Crystal	System	Method	Remark	Result
wz-CoO(0001) with 5.7 bridging OH nm⁻², as a model of the native oxide on cobalt	H2 adsorbed on a full inhibitor layer of ethanol (bound by EtOH + OH* → C2H5O* + H2O; 5.7 per nm²), 1.40 nm² cell	r2SCAN+rVV10	includes a rearrangement of the surface; the reference surface relaxed to a lower form	dipole moment change per cell upon adsorption (positive end outward = positive) -0.04 e Å; shift in the adsorption energy due to zero-point vibrations 0.07 eV; ΔS_ads (harmonic, 250 °C, 1 bar) -88 J/(mol K)
bare Co(0001)	H2O adsorbed on a full inhibitor layer of acetylacetone (enol) (bound by Hacac → C5H7O2* + ½ H2; 2.7 per nm²), 1.47 nm² cell	r2SCAN+rVV10	-	dipole moment change per cell upon adsorption (positive end outward = positive) -0.11 e Å; ΔΦ 0.13 eV; shift in the adsorption energy due to zero-point vibrations 0.06 eV; ΔS_ads (harmonic, 250 °C, 1 bar) -111 J/(mol K)
amorphous HfO2 with 6.7 OH per nm²	GaCl3 adsorbed, 1.19 nm² cell	r2SCAN+rVV10	includes a surface proton's move; one patch of a glass that a learned potential made	dipole moment change per cell upon adsorption (positive end outward = positive) -0.43 e Å; shift in the adsorption energy due to zero-point vibrations 0.03 eV; ΔS_ads (harmonic, 250 °C, 1 bar) -178 J/(mol K)
bare TiN(100) surface	iodoethane adsorbed, 1.16 nm² cell	r2SCAN+rVV10	-	dipole moment change per cell upon adsorption (positive end outward = positive) 0.18 e Å; ΔΦ -0.29 eV; shift in the adsorption energy due to zero-point vibrations 0.00 eV; ΔS_ads (harmonic, 250 °C, 1 bar) -155 J/(mol K)
amorphous MoO3 with 4.1 OH per nm² (a model of molybdenum's native oxide), carrying the product of O-H* + Ru(EtCp)(NC4H4) → O-Ru(EtCp)* + pyrrole	H2 adsorbed, 1.46 nm² cell	r2SCAN+rVV10	one patch of a glass that a learned potential made; the precursor's own reaction is doubtful	dipole moment change per cell upon adsorption (positive end outward = positive) 0.00 e Å; shift in the adsorption energy due to zero-point vibrations 0.05 eV; ΔS_ads (harmonic, 250 °C, 1 bar) -69 J/(mol K)
bare (110) face of tungsten	H2O adsorbed on a full inhibitor layer of CF3COOH (bound by CF3COOH → C2OF3* + O* + ½ H2; 3.4 per nm²), 1.48 nm² cell	r2SCAN+rVV10	-	dipole moment change per cell upon adsorption (positive end outward = positive) 0.26 e Å; ΔΦ -0.31 eV; shift in the adsorption energy due to zero-point vibrations 0.10 eV; ΔS_ads (harmonic, 250 °C, 1 bar) -145 J/(mol K)
amorphous SiO₂ with 4.1 OH per 100 Å² of surface	tris(methylcyclopentadienyl)yttrium adsorbed, 1.45 nm² cell	r2SCAN+rVV10	one patch of a glass that a learned potential made; the slab has a lower form	dipole moment change per cell upon adsorption (positive end outward = positive) -0.29 e Å; shift in the adsorption energy due to zero-point vibrations 0.06 eV; ΔS_ads (harmonic, 250 °C, 1 bar) -222 J/(mol K)
hydroxylated monoclinic ZrO₂(1̄11) (4.5 bridging OH per nm²) bearing the product of O-H* + MoOCl₄ → O-MoOCl₃* + HCl	H2 adsorbed, 1.33 nm² cell	r2SCAN+rVV10	-	dipole moment change per cell upon adsorption (positive end outward = positive) 0.03 e Å; shift in the adsorption energy due to zero-point vibrations 0.10 eV; ΔS_ads (harmonic, 250 °C, 1 bar) -96 J/(mol K)
bare (111) face of copper	dicobalt hexacarbonyl tert-butylacetylene adsorbed, 1.48 nm² cell	r2SCAN+rVV10	a lower, reacted state exists; the adsorbed molecule has a nearly broken bond	dipole moment change per cell upon adsorption (positive end outward = positive) 0.24 e Å; ΔΦ -0.29 eV; shift in the adsorption energy due to zero-point vibrations -0.09 eV
a-Al₂O₃ surface covered with fluorine at 7.2 atoms/nm²	bis(cyclopentadienyl)ruthenium adsorbed, 1.11 nm² cell	r2SCAN+rVV10	one patch of a glass that a learned potential made; the slab has a lower form	dipole moment change per cell upon adsorption (positive end outward = positive) 0.64 e Å; shift in the adsorption energy due to zero-point vibrations 0.04 eV; ΔS_ads (harmonic, 250 °C, 1 bar) -166 J/(mol K)
H-terminated Ru(0001) with one H atom in every fcc hollow	MoOCl4 adsorbed, 1.01 nm² cell	r2SCAN+rVV10	crowded by its periodic images; the adsorbed molecule is an ion	dipole moment change per cell upon adsorption (positive end outward = positive) -0.76 e Å; ΔΦ 1.36 eV; shift in the adsorption energy due to zero-point vibrations 0.00 eV; ΔS_ads (harmonic, 250 °C, 1 bar) -160 J/(mol K)
β-Si3N4(0001) with 6.0 OH and 6.0 NH per nm², carrying the product of O-H* + RuCpEt(CO)2 → O-Ru(C5H5)(CO)2* + C2H6	H2 adsorbed, 1.50 nm² cell	r2SCAN+rVV10	the slab has a lower form	dipole moment change per cell upon adsorption (positive end outward = positive) -0.01 e Å; shift in the adsorption energy due to zero-point vibrations 0.06 eV; ΔS_ads (harmonic, 250 °C, 1 bar) -74 J/(mol K)
Si(100)-(2×1), with one H on each dimer atom, carrying the product of Si-H* + Ru(cymene)(chd) → Si-Ru(cymene)(chd·H)*	H2 adsorbed, 1.18 nm² cell	r2SCAN+rVV10	the precursor's own reaction is doubtful	dipole moment change per cell upon adsorption (positive end outward = positive) -0.01 e Å; shift in the adsorption energy due to zero-point vibrations 0.03 eV; ΔS_ads (harmonic, 250 °C, 1 bar) -56 J/(mol K)
bare Pt(111)	H2O adsorbed on a full inhibitor layer of ethanol (bound by EtOH → C2H5O* + ½ H2; 4.2 per nm²), 1.67 nm² cell	r2SCAN+rVV10	-	dipole moment change per cell upon adsorption (positive end outward = positive) -0.08 e Å; ΔΦ 0.09 eV; shift in the adsorption energy due to zero-point vibrations 0.09 eV; ΔS_ads (harmonic, 250 °C, 1 bar) -147 J/(mol K)
Cu₂O(100) with 5.6 bridging OH/nm² standing in for copper's native oxide, carrying the product of the reaction O-H* + MoOCl₄ → O-MoOCl₃* + HCl	H2 adsorbed, 1.43 nm² cell	r2SCAN+rVV10	the precursor's own reaction is doubtful	dipole moment change per cell upon adsorption (positive end outward = positive) 0.01 e Å; shift in the adsorption energy due to zero-point vibrations 0.04 eV; ΔS_ads (harmonic, 250 °C, 1 bar) -64 J/(mol K)
4H-SiC(0001), with one H on each top Si atom	tricarbonyl(2,3-dimethylbutadiene)ruthenium adsorbed, 0.98 nm² cell	r2SCAN+rVV10	on the hexagonally stacked one of this polytype's two terraces	dipole moment change per cell upon adsorption (positive end outward = positive) -0.03 e Å; shift in the adsorption energy due to zero-point vibrations 0.01 eV; ΔS_ads (harmonic, 250 °C, 1 bar) -184 J/(mol K)